First-principles data

formula; symmetry; theory; D_calc [g/cm³]; E_hull (compound itself excluded from the hull) [meV/atom]; cohesion energy [eV atom⁻¹]
monoclinic HgBi2Se4; C2/m; r2SCAN+rVV10; 7.81; -6; 2.77
In2SnTe4; I-4; r2SCAN+rVV10; 5.77; 94; 2.97